Calculated properties

With r²SCAN, we obtain for a Ga atom (bonded to 6 O at 1.91 to 2.29 Å) in amorphous oxide of In and Ga in the atomic ratio 1:2 (defect-free, quenched sample 3) (remark: such values missed their lab check; a learned potential made the glass) a NQCC C_Q for Ga-71 of -7.8 MHz and an EFG asymmetry parameter η of 0.49.
Calculations on a Ga atom (bonded to 5 O; to 4 O without the defect; 3.71 Å from the defect) at an O vacancy holding one H (charge -1; as H on metal; the missing O was bonded to 2 Ga; nearest metals Ga at 1.9 Å, Ga at 2.3 Å, Zn at 2.6 Å, Ga at 2.9 Å and Zn at 3.0 Å) in amorphous In-Ga-Zn-O (In:Ga:Zn = 1:4:1) with LAK on r²SCAN geometries (remark: such values missed their lab check; a learned potential made the glass; metals trap two of the electrons, and in HSE06 such forms are almost never as stable as charge +1) yield a NQCC C_Q for Ga-71 of 15.3 MHz.
Calculations on a Ga atom (bonded to 5 O; 3.76 Å from the defect) at an O vacancy (charge +2; the missing O was bonded to 3 Ga; nearest metals Ga at 2.2 Å, Ga at 2.3 Å, Ga at 2.3 Å, Ga at 3.4 Å and In at 3.4 Å) in amorphous oxide of In and Ga in the atomic ratio 1:5 with HSE06 on r²SCAN geometries (remark: such values missed their lab check; a learned potential made the glass; the sign means little, as η is near 1) yield a NQCC C_Q for Ga-71 of -15.9 MHz.
With HSE06 on r²SCAN geometries, we obtain for a Ga atom (bonded to 4 O; 2.79 Å from the defect) at an O vacancy holding two H (charge +2; as one H on metal and a hydroxyl; the missing O was bonded to 3 Ga; nearest metals Ga at 1.9 Å, Ga at 2.0 Å, Ga at 2.1 Å, Zn at 3.0 Å and Ga at 3.1 Å) in amorphous Ga-Zn oxide (Ga:Zn = 5:1) (remark: such values missed their lab check; a learned potential made the glass) a NQCC C_Q for Ga-71 of 14.7 MHz.
Calculations on a Ga atom (bonded to 5 O at 1.89 to 2.07 Å) in amorphous Ga2O3 (a-Ga2O3) (defect-free, quenched sample 7) with HSE06 on r²SCAN geometries (remark: such values missed their lab check; a learned potential made the glass) yield a NQCC C_Q for Ga-71 of -17.7 MHz.
With LAK on r²SCAN geometries, we obtain for a Ga atom (with a share of the trapped electrons; neighbours O at 1.87, 1.93, 1.98 and 2.24 Å; nearest metal In at 2.58 Å; 1.64 Å from the defect) at an O vacancy (charge 0; the missing O was bonded to 1 In, 2 Ga and 1 Zn; nearest metals In at 1.6 Å, Ga at 1.6 Å, Ga at 2.7 Å, Zn at 3.1 Å and Ga at 3.2 Å) in amorphous In-Ga-Zn-O (In:Ga:Zn = 3:2:1) (remark: such values missed their lab check; a learned potential made the glass; the structure isn't a minimum in HSE06; the sign means little, as η is near 1) a NQCC C_Q for Ga-71 of -14.9 MHz and an EFG asymmetry parameter η of 0.98.
With HSE06 on r²SCAN geometries, we obtain for a Ga atom (bonded to 4 O at 1.82 to 1.88 Å) (the 4th highest in coupling of 4 such) in amorphous Ga-Zn oxide (Ga:Zn = 2:1) (defect-free, quenched sample 3) (remark: such values missed their lab check; a learned potential made the glass) a NQCC C_Q for Ga-71 of -15.0 MHz.
With HSE06 on r²SCAN geometries, we obtain for a Ga atom (with a share of the trapped electrons; neighbours O at 1.85, 1.97 and 2.00 Å; nearest metal Zn at 2.40 Å; 1.68 Å from the defect) at an O vacancy (charge 0; the missing O was bonded to 2 Ga and 1 Zn; nearest metals Zn at 1.4 Å, Ga at 1.7 Å, Ga at 3.0 Å, Ga at 3.1 Å and Ga at 3.4 Å) in amorphous oxide of Ga and Zn in the atomic ratio 1:1 (remark: such values missed their lab check; a learned potential made the glass) a NQCC C_Q for Ga-71 of -31.2 MHz and an EFG asymmetry parameter η of 0.45.
Calculations on a Ga atom (bonded to 4 O; 3.95 Å from the defect) at an O vacancy holding one H (charge -1; as H on metal; the missing O was bonded to 1 In, 1 Ga and 1 Zn; nearest metals In at 1.8 Å, Zn at 2.1 Å, Ga at 2.3 Å, In at 3.2 Å and In at 3.3 Å) in amorphous In-Ga-Zn oxide (In:Ga:Zn = 2:3:1) with LAK on r²SCAN geometries (remark: such values missed their lab check; a learned potential made the glass; it may ionize in a larger cell; metals trap two of the electrons, and in HSE06 such forms are almost never as stable as charge +1; includes a lasting rearrangement of the glass) yield a NQCC C_Q for Ga-71 of 20.1 MHz.
Calculations on a Ga atom (bonded to 4 O; to 5 O without the defect; 2.11 Å from the defect) at an O vacancy (charge +2; the missing O was bonded to 1 Ga and 3 Zn; nearest metals Ga at 2.1 Å, Zn at 2.4 Å, Zn at 2.4 Å, Zn at 2.6 Å and Zn at 3.3 Å) in amorphous oxide of Ga and Zn in the atomic ratio 1:2 with HSE06 on r²SCAN geometries (remark: such values missed their lab check; a learned potential made the glass; includes a lasting rearrangement of the glass) yield a NQCC C_Q for Ga-71 of 23.7 MHz.